Within MACE-MPA-0 (machine-learned potential), tetragonal ordered PbHf₀.₅Ti₀.₅O₃ (space group No. 99) (under biaxial strain of +1.5% in the (100) plane, other dimensions fixed) is found to have an E_strain of 4.656 meV per atom and a mean in-plane stress (negative in compression) of 3.402 GPa.
Within GFN1-xTB (tight binding), orthorhombic Ga₄Al₂P₅As (space group No. 25) is found to have a Debye temperature from elastic wave velocities of 373.4 K.